First-principles data

With r2SCAN meta-GGA, we obtain for Cu5Pd4Pt (P4/mmm) an optical absorption per unit volume of a small spherical particle in water between 400 and 700 nm of 19 μm²/μm³ and an optical absorption per unit volume of a small spherical particle in water between 700 and 1350 nm of 5.5 μm²/μm³.
With r2SCAN meta-GGA, we obtain for AlMgSr3 (Cmcm) an optical absorption per unit volume of a small spherical particle in water between 400 and 700 nm of 36 μm²/μm³ and an optical absorption per unit volume of a small spherical particle in water between 700 and 1350 nm of 7.1 μm²/μm³.
Calculations on Cu2TiZn3 (P63/mmc) with r2SCAN meta-GGA yield an optical absorption per unit volume of a small spherical particle in water between 400 and 700 nm of 15 μm²/μm³ and an optical absorption per unit volume of a small spherical particle in water between 700 and 1350 nm of 6.2 μm²/μm³.
Calculations on PtSe2Ti6 (P-62m) with r2SCAN meta-GGA yield an optical absorption per unit volume of a small spherical particle in water between 400 and 700 nm of 13 μm²/μm³ and an optical absorption per unit volume of a small spherical particle in water between 700 and 1350 nm of 3.7 μm²/μm³.
Calculations on Ga2La6NO (Fm-3m) with r2SCAN+rVV10 yield an optical absorption per unit volume of a small spherical particle in water between 400 and 700 nm of 24 μm²/μm³ and an optical absorption per unit volume of a small spherical particle in water between 700 and 1350 nm of 4.1 μm²/μm³.
With r2SCAN meta-GGA, we obtain for Al3LaPt2 (P6/mmm) an optical absorption per unit volume of a small spherical particle in water between 400 and 700 nm of 24 μm²/μm³ and an optical absorption per unit volume of a small spherical particle in water between 700 and 1350 nm of 6.7 μm²/μm³.
With r2SCAN+rVV10, we obtain for Ba2BiPd6Sb (C2/m) an optical absorption per unit volume of a small spherical particle in water between 400 and 700 nm of 20 μm²/μm³ and an optical absorption per unit volume of a small spherical particle in water between 700 and 1350 nm of 6.6 μm²/μm³.
Calculations on Mg2PdBi (P4/mmm) with r2SCAN meta-GGA yield an optical absorption per unit volume of a small spherical particle in water between 400 and 700 nm of 22 μm²/μm³ and an optical absorption per unit volume of a small spherical particle in water between 700 and 1350 nm of 2.0 μm²/μm³.
With r2SCAN meta-GGA, we obtain for BiIn2Pd8 (C2/m) an optical absorption per unit volume of a small spherical particle in water between 400 and 700 nm of 21 μm²/μm³ and an optical absorption per unit volume of a small spherical particle in water between 700 and 1350 nm of 5.4 μm²/μm³.
With r2SCAN meta-GGA, we obtain for Ga9Hf2Sc (P4/mmm) an optical absorption per unit volume of a small spherical particle in water between 400 and 700 nm of 12 μm²/μm³ and an optical absorption per unit volume of a small spherical particle in water between 700 and 1350 nm of 3.9 μm²/μm³.
With r2SCAN meta-GGA, we obtain for Y3Pd3Zn8 (Immm) an optical absorption per unit volume of a small spherical particle in water between 400 and 700 nm of 22 μm²/μm³ and an optical absorption per unit volume of a small spherical particle in water between 700 and 1350 nm of 4.1 μm²/μm³.
With r2SCAN meta-GGA, we obtain for LaYGe2 (Amm2) an optical absorption per unit volume of a small spherical particle in water between 400 and 700 nm of 12 μm²/μm³ and an optical absorption per unit volume of a small spherical particle in water between 700 and 1350 nm of 6.7 μm²/μm³.
Calculations on Ga2PdY8 (C2/m) with r2SCAN meta-GGA yield an optical absorption per unit volume of a small spherical particle in water between 400 and 700 nm of 20 μm²/μm³ and an optical absorption per unit volume of a small spherical particle in water between 700 and 1350 nm of 5.6 μm²/μm³.
With r2SCAN meta-GGA, we obtain for Ge2Pd3 (Cmcm) an optical absorption per unit volume of a small spherical particle in water between 400 and 700 nm of 18 μm²/μm³ and an optical absorption per unit volume of a small spherical particle in water between 700 and 1350 nm of 5.0 μm²/μm³.
Calculations on PdBe4Al (F-43m) with r2SCAN meta-GGA yield an optical absorption per unit volume of a small spherical particle in water between 400 and 700 nm of 8.6 μm²/μm³ and an optical absorption per unit volume of a small spherical particle in water between 700 and 1350 nm of 11 μm²/μm³.
Calculations on NiAuS2 (R-3m) with r2SCAN meta-GGA yield an optical absorption per unit volume of a small spherical particle in water between 400 and 700 nm of 14 μm²/μm³ and an optical absorption per unit volume of a small spherical particle in water between 700 and 1350 nm of 7.6 μm²/μm³.
With r2SCAN meta-GGA, we obtain for C14 Fe2Mo an optical absorption per unit volume of a small spherical particle in water between 400 and 700 nm of 9.3 μm²/μm³ and an optical absorption per unit volume of a small spherical particle in water between 700 and 1350 nm of 3.1 μm²/μm³.
With r2SCAN meta-GGA, we obtain for Au2InSr3 (P4/mmm) an optical absorption per unit volume of a small spherical particle in water between 400 and 700 nm of 38 μm²/μm³ and an optical absorption per unit volume of a small spherical particle in water between 700 and 1350 nm of 7.1 μm²/μm³.
With r2SCAN meta-GGA, we obtain for CN2Ta6 (P-31m) an optical absorption per unit volume of a small spherical particle in water between 400 and 700 nm of 11 μm²/μm³ and an optical absorption per unit volume of a small spherical particle in water between 700 and 1350 nm of 4.4 μm²/μm³.
With r2SCAN+rVV10, we obtain for BaPtP (P21/c) an optical absorption per unit volume of a small spherical particle in water between 400 and 700 nm of 15 μm²/μm³ and an optical absorption per unit volume of a small spherical particle in water between 700 and 1350 nm of 3.2 μm²/μm³.
With r2SCAN meta-GGA, we obtain for La2Pd4Si3Zn (P-4m2) an optical absorption per unit volume of a small spherical particle in water between 400 and 700 nm of 24 μm²/μm³ and an optical absorption per unit volume of a small spherical particle in water between 700 and 1350 nm of 7.2 μm²/μm³.
Calculations on FeRuS2 (P-4m2) with r2SCAN+rVV10 yield an optical absorption per unit volume of a small spherical particle in water between 400 and 700 nm of 14 μm²/μm³ and an optical absorption per unit volume of a small spherical particle in water between 700 and 1350 nm of 4.7 μm²/μm³.
With r2SCAN meta-GGA, we obtain for GaMg5 (Cmmm) an optical absorption per unit volume of a small spherical particle in water between 400 and 700 nm of 6.1 μm²/μm³ and an optical absorption per unit volume of a small spherical particle in water between 700 and 1350 nm of 1.5 μm²/μm³.
With r2SCAN meta-GGA, we obtain for Ni2RhZn (I4/mmm) an optical absorption per unit volume of a small spherical particle in water between 400 and 700 nm of 14 μm²/μm³ and an optical absorption per unit volume of a small spherical particle in water between 700 and 1350 nm of 3.5 μm²/μm³.
With r2SCAN meta-GGA, we obtain for GaNi7 (Fm-3m) an optical absorption per unit volume of a small spherical particle in water between 400 and 700 nm of 16 μm²/μm³ and an optical absorption per unit volume of a small spherical particle in water between 700 and 1350 nm of 3.5 μm²/μm³.
Calculations on In2Se (P63/mmc) with r2SCAN+rVV10 yield an optical absorption per unit volume of a small spherical particle in water between 400 and 700 nm of 12 μm²/μm³ and an optical absorption per unit volume of a small spherical particle in water between 700 and 1350 nm of 2.4 μm²/μm³.
Calculations on Mg7Rh2Sn2 (Immm) with r2SCAN meta-GGA yield an optical absorption per unit volume of a small spherical particle in water between 400 and 700 nm of 16 μm²/μm³ and an optical absorption per unit volume of a small spherical particle in water between 700 and 1350 nm of 6.2 μm²/μm³.
With r2SCAN meta-GGA, we obtain for Y6PdAu5 (Cmmm) an optical absorption per unit volume of a small spherical particle in water between 400 and 700 nm of 32 μm²/μm³ and an optical absorption per unit volume of a small spherical particle in water between 700 and 1350 nm of 5.7 μm²/μm³.
Calculations on BaAgS5 (C2/c) with r2SCAN+rVV10 yield an optical absorption per unit volume of a small spherical particle in water between 400 and 700 nm of 6.1 μm²/μm³ and an optical absorption per unit volume of a small spherical particle in water between 700 and 1350 nm of 11 μm²/μm³.
Calculations on GaPdScZn (F-43m) with r2SCAN meta-GGA yield an optical absorption per unit volume of a small spherical particle in water between 400 and 700 nm of 20 μm²/μm³ and an optical absorption per unit volume of a small spherical particle in water between 700 and 1350 nm of 3.6 μm²/μm³.
Calculations on Ba4Cu3Ag (Pmm2) with r2SCAN meta-GGA yield an optical absorption per unit volume of a small spherical particle in water between 400 and 700 nm of 34 μm²/μm³ and an optical absorption per unit volume of a small spherical particle in water between 700 and 1350 nm of 7.5 μm²/μm³.
Calculations on InSb2Sn (R-3m) with r2SCAN+rVV10 yield an optical absorption per unit volume of a small spherical particle in water between 400 and 700 nm of 7.2 μm²/μm³ and an optical absorption per unit volume of a small spherical particle in water between 700 and 1350 nm of 2.6 μm²/μm³.